With HSE06 ΔSCF on r²SCAN geometries, we obtain for the F–Li complex (FN–LiGa) in wurtzite gallium nitride (space group No. 186) (charge 0, atom: Li with 3 N at 1.96 to 1.98 Å and 1 F at 2.23 Å, part of the defect) (remark: such values missed their lab check, which had only other elements) a ΔEB(Li 1s) relative to Li_Ga (q = -2) of 1.48 eV.

With PBEsol ΔSCF on r²SCAN geometries, we obtain for the Al–Li complex (Al(Hf)–Li(i)) in monoclinic hafnium oxide (space group No. 14) (charge 0, atom: Li with 5 O at 1.89 to 2.07 Å, 1 Al at 2.37 Å and 1 Hf at 2.72 Å, part of the defect) (remark: such values missed their lab check, which had only other elements) a ΔEB(Li 1s) relative to Li_Hf (q = -3) of 0.42 eV.